Task: estimate the r²SCAN+rVV10 result for a Hg atom occupying an In lattice site in In<sub>2</sub>Si<sub>2</sub>O<sub>7</sub> (indium pyrosilicate) (C2/m) (1 out of 6).
Answer: total magnetization of the cell 1 μ_B and largest local spin magnetic moment μ<sub>spin</sub> 0.213 μ_B

Q: What does r²SCAN give for V<sub>4</sub>Co<sub>3</sub>Os (Im-3m)?
A: The density of electronic states g(E) within roughly 0.4 eV on either side of the Fermi level is 0.710 states/eV per atom, the degree of spin polarisation around E<sub>F</sub> is 65.13 %, the G<sub>Hill</sub> is 93.16 GPa, the VRH-averaged elastic modulus E is 246.5 GPa, the ω<sub>max</sub>(Γ) of the simulation cell is 309.4 cm-1 and the largest local spin magnetic moment μ<sub>spin</sub> is 1.556 μ_B.

Task: estimate the r²SCAN result for Sn substituting for Pd in SrZrPdTe3 (P21/m) (1 in 4).
Answer: cell parameter a 8.576 Å, unit-cell edge length b 4.184 Å, cell parameter along the c axis 10.24 Å, average of the 8 shortest interatomic distances from the doping site 3.054 Å and relative change in volume per atom 1.367 %

Q: What does BLYP give for BiInSe<sub>3</sub> (010) (Pnma) (film 6.1 angstroms in thickness)?
A: The E<sub>vac</sub> − E<sub>CBM</sub> is 3.6 eV.

Task: estimate the GGA-PBEsol result for a neutral native Ca interstitial in CaFeTeO<sub>6</sub> (P312) (supercell size: 27 atoms) (remark: doubtful).
Answer: calculated widest gap in the density of states around E<sub>F</sub> 0.668 eV

Q: What does HSEsol give for a Ni atom occupying a Fe lattice site in monoclinic iron(III) arsenate (P2<sub>1</sub>/c) (1 out of 8) (remark: not the ground state; doubtful)?
A: The calculated widest gap in the density of states around E<sub>F</sub> is 1.883 eV.

Task: estimate the r²SCAN+rVV10 result for an Ag atom occupying a Mg lattice site in Mg<sub>6</sub>SnO<sub>8</sub> (Fm-3m) (1 out of 24).
Answer: total magnetization of the cell 1 μ_B and largest local spin magnetic moment μ<sub>spin</sub> 0.473 μ_B

Task: estimate the GGA-PBEsol result for Zr<sub>2</sub>Nb<sub>3</sub>Fe (R-3m).
Answer: density of electronic states g(E) within roughly 0.4 eV on either side of the Fermi level 0.940 states/eV per atom

Task: estimate the HSEsol result for a 2D sheet of WMoSTe<sub>3</sub> (P2<sub>1</sub>/m) (2L).
Answer: VBM depth below vacuum 4.7 eV

Task: estimate the r²SCAN result for a Sn atom occupying a Zr lattice site (next to 6 N) in Hf<sub>2</sub>Zr<sub>2</sub>CN<sub>3</sub> (P3m1) (1 out of 8).
Answer: substitution energy E<sub>sub</sub> 6.7 eV

Q: What does r²SCAN give for Sc<sub>2</sub>RhZn (P4/mmm)?
A: The calculated band gap is 0.0 eV.

Task: estimate the rev-vdW-DF2 result for the neutral Be vacancy in BeH<sub>2</sub> (beryllium dihydride) (I-42d) (48-site supercell, μ_Be at the Be-rich limit) (remark: doubtful: it includes the strain energy of another functional's geometry).
Answer: formation energy 2.5 eV

Q: What does r²SCAN give for the (010) surface of SnGeSeTe (Cc) (12.6 Å film)?
A: The E<sub>vac</sub> − E<sub>CBM</sub> is 4.1 eV.

Q: What does HSE06 give for Sc substituting for Zr (site 1 of 2) in Zr4C2SbS (P-6m2) (1 in 16)?
A: The substitution energy E<sub>sub</sub> is 0.0 eV.

Task: estimate the MS0 result for CaSnN2 (R-3m).
Answer: cell volume per atom 13 Å³/atom

Q: What does GGA-PBEsol give for ordered Sc<sub>0.75</sub>In<sub>0.25</sub>N (100) (Pmmn) (film 8.0 angstroms in thickness)?
A: The E<sub>surf</sub> is 2.6 J/m2.

Task: estimate the HSE06 result for Nb at a substitutional site in Ag (elemental silver) (1 out of 27) (remark: doubtful).
Answer: substitution energy E<sub>sub</sub> 2.5 eV

Q: What does r²SCAN give for the (11-20) surface of SrMgAuAg (R3m) (9.4 Å film)?
A: The calculated band gap is 0.0 eV.

Q: What does r²SCAN+rVV10 give for the neutral K vacancy (site 1 of 2) in KFeSSe (P2) (48-atom supercell, referenced to the pure elements) (remark: doubtful: it includes the strain energy of another functional's geometry)?
A: The formation energy is 3.5 eV.

Task: estimate the TM result for Sr<sub>3</sub>MgIn (Cmcm) (remark: doubtful: it includes the strain energy of another functional's geometry).
Answer: formation energy -0.2 eV/atom

Q: What does r²SCAN+D3(BJ)-ATM+SOC give for CaCuAs (110) (I4<sub>1</sub>md) (film 7.2 angstroms in thickness)?
A: The calculated band gap is 0.6 eV.

Task: estimate the r²SCAN+SOC result for a F atom occupying a N lattice site in Hf<sub>3</sub>Zr<sub>6</sub>N (Cmc2<sub>1</sub>) (1 out of 4) (remark: doubtful: it includes the strain energy of another functional's geometry).
Answer: substitution energy E<sub>sub</sub> 0.0 eV

Q: What does r²SCAN+rVV10 give for Heusler ScNi<sub>2</sub>Ga (110) (film 10.5 angstroms in thickness)?
A: The E<sub>surf</sub> is 1.7 J/m2.

Task: estimate the r²SCAN result for BaCoSeSO<sub>8</sub> (Cm).
Answer: largest local spin magnetic moment μ<sub>spin</sub> 2.717 μ_B, median optical transition energy 10.91 eV and E<sub>mix</sub> (ref. BaCoS<sub>2</sub>O<sub>8</sub> and BaCoSe<sub>2</sub>O<sub>8</sub>, both C2/m) 4.657 meV atom⁻¹